First-principles data

tetragonal ordered Mo₀.₇₅W₀.₂₅S₃ (space group No. 75) by r2SCAN+D3(BJ) (remark: doubtful: the cell and its end members may not have kept one structure) -> ΔH_mix relative to WS₃ (P4/ncc) and MoS₃ (P4/ncc) -0.112 meV/atom